{"compound": "Rb2CdNiF6", "space_group": "#225", "method": "MS-B86bl", "remark": "not the ground state", "largest local magnetic moment (spin contribution) [Bohr magnetons]": 1.742}
{"compound": "beta-CuI", "space_group": "#164", "system": "2D slab, 2 layers", "method": "HSE06+D3", "energy of cleavage [J m-2]": 0.19}
{"compound": "PtPdAuBi", "space_group": "#216", "system": "Pb substitutional on Bi, 1 in 8", "method": "LDA", "remark": "doubtful: it includes the strain energy of another functional's geometry", "substitution energy [eV]": -0.01}
{"compound": "K2MgGeS4", "space_group": "C2", "system": "(100) surface, 7.1 Å film", "method": "r2SCAN", "surface energy σ [J m-2]": 0.18}
{"compound": "TaSn2", "space_group": "#151", "method": "r2SCAN+SOC", "density of states within about 0.4 eV of the Fermi energy [states/eV per atom]": 0.395}
{"compound": "Sr3Zn3Al", "space_group": "#2", "system": "neutral vacant Zn site (next to 1 Al and 1 Zn), 28-atom cell", "method": "r2SCAN", "maximum host-atom displacement [Å]": 0.268}
{"compound": "Sc3AlO6", "space_group": "#12", "system": "neutral antisite Al on the Sc sublattice (6-fold site), 40-atom cell", "method": "HISS", "calculated widest band gap in the vicinity of the Fermi level [eV]": 5.862, "calculated occupied-unoccupied gap [eV]": 5.862}
{"compound": "Y5InSe4", "space_group": "#87", "system": "neutral vacant Y site (next to 1 In and 5 Se), 30-atom cell", "method": "HSE06", "density of states within about 0.4 eV of the Fermi energy [states/eV per atom]": 0.246}
{"compound": "Hf2ZrS4Se2", "system": "Nb substitutional on Zr in a sheet, 1 in 4", "method": "TM", "CBM depth below vacuum [eV]": 5.29}
{"compound": "Ga2BN3", "space_group": "#44", "system": "neutral vacant N site (next to 1 B), 30-atom cell", "method": "WC", "net spin magnetisation per cell [Bohr magnetons]": 0.994, "largest local magnetic moment (spin contribution) [Bohr magnetons]": 0.269}
{"compound": "InGa4NAs4", "space_group": "Cm", "system": "(010) surface, 7.8 Å film", "method": "r2SCAN+D3(BJ)-ATM", "IP [eV]": 5.28}
{"compound": "Sc2BiO2", "space_group": "I4/mmm", "system": "As substituting for Bi, 1 in 5", "method": "r2SCAN+SOC", "density of states within about 0.4 eV of the Fermi energy [states/eV per atom]": 0.132}
{"compound": "MgHg2S3", "space_group": "#8", "method": "HSE06", "calculated energy gap [eV]": 1.43}
{"compound": "Fr2KAgF6", "space_group": "Fm-3m", "system": "neutral F vacancy, 30-atom cell", "method": "HSE06", "remark": "doubtful: the cells may differ in a second way, such as a distortion that only some of them made, so their differences needn't come from the stated change", "density of states within about 0.4 eV of the Fermi energy [states/eV per atom]": 0.279}
{"compound": "CaAl2Se2Te2", "space_group": "#66", "method": "r2SCAN+D3(BJ)", "remark": "doubtful: it includes the strain energy of another functional's geometry", "ΔE_f [eV/atom]": -1.13}
{"compound": "(0 0 1)-oriented NpS surface", "space_group": "#225", "system": "5.4 Å film", "method": "PBEsol+SOC", "density of states within about 0.2 eV of the Fermi energy [states/eV per atom]": 3.616, "largest local magnetic moment (spin contribution) [Bohr magnetons]": 3.324, "largest absolute orbital contribution to an atom's magnetic moment [Bohr magnetons]": 2.813}
{"compound": "Ti3Co2RuSi3", "space_group": "#38", "method": "LDA", "remark": "doubtful: the average over energy may be far from the value at the Fermi level itself, and can even change the other way", "density of states within about 0.4 eV of the Fermi energy [states/eV per atom]": 0.664}
{"compound": "WMoSi3C5", "space_group": "R3m", "system": "B substituting for C (next to 1 Mo and 3 Si), 1 in 20", "method": "r2SCAN+SOC", "substitution energy [eV]": 1.14}
{"compound": "V2Ru2Ga", "space_group": "#63", "method": "WC", "density of states within about 0.2 eV of the Fermi energy [states/eV per atom]": 0.488}
{"compound": "HfZrAg2", "space_group": "#99", "method": "PBEsol", "ΔE_f [eV/atom]": -0.15}
{"compound": "TiSn4Se10", "system": "neutral vacant Se site (site 5 of 5) in a sheet, 30-atom cell", "method": "r2SCAN", "thickness between the outermost atoms [Å]": 3.510, "mean outward NN displacement Δr around the defect [Å]": 0.315, "maximum host-atom displacement [Å]": 0.330}
{"compound": "TaVO5", "space_group": "#62", "system": "Pd substitutional on vanadium, 1 in 4", "method": "PBEsol", "remark": "doubtful: the moment doesn't fit the electron count, so bands are partly filled on this k-mesh", "net spin magnetisation per cell [Bohr magnetons]": 1.5, "largest local magnetic moment (spin contribution) [Bohr magnetons]": 0.462}
{"compound": "ZrIrCoZn", "space_group": "#216", "method": "MS-PBEl", "density of states within about 0.2 eV of the Fermi energy [states/eV per atom]": 0.217, "Fermi-surface average of v_F [10⁵ m/s]": 3.048}
{"compound": "(1 0 0)-oriented BeZn3Se4 surface", "space_group": "#121", "system": "8.3 Å film", "method": "PBEsol", "calculated energy gap [eV]": 0.96}
{"compound": "Sc2C", "space_group": "P-3m1", "system": "(11-20) surface, 8.2 Å film", "method": "HSEsol", "E_vac − E_F [eV]": 2.99}
{"compound": "Co6BSi2", "space_group": "#189", "method": "LDA", "density of states within about 0.4 eV of the Fermi energy [states/eV per atom]": 1.154, "spin polarisation near the Fermi level [%]": -27.07, "largest local magnetic moment (spin contribution) [Bohr magnetons]": 0.660}
{"compound": "CrIr2", "system": "slab cut parallel to the (001) plane, about 8 Å thick ({0001} on the underlying hexagonal axes)", "method": "SCAN+rVV10", "density of states within about 0.2 eV of the Fermi energy [states/eV per atom]": 1.059}
{"compound": "Hf2Pt2AlSb", "space_group": "#43", "system": "neutral vacant Hf site, 24-atom cell", "method": "r2SCAN", "mean outward NN displacement Δr around the defect [Å]": -0.013, "maximum host-atom displacement [Å]": 0.135}
{"compound": "Ta2WCu", "system": "(110) film, about 9 Å thick, with Pt for the outermost Cu", "method": "r2SCAN", "density of states within about 0.2 eV of the Fermi energy [states/eV per atom]": 0.757}
{"compound": "(1 0 1)-oriented U2BiN2 surface", "space_group": "#139", "system": "7.4 Å film", "method": "LDA", "net magnetization [μB per atom]": 0.61}
{"compound": "Sr2GeO4", "space_group": "#40", "system": "F substitutional on O (site 1 of 3), 1 in 24", "method": "PBEsol", "remark": "doubtful: a label or description may not fit the structure that was computed", "mean distance between the dopant and the closest atom [Å]": 2.265}
{"compound": "SrCaAg4Al4", "space_group": "#74", "method": "HISS", "calculated energy gap [eV]": 0.00}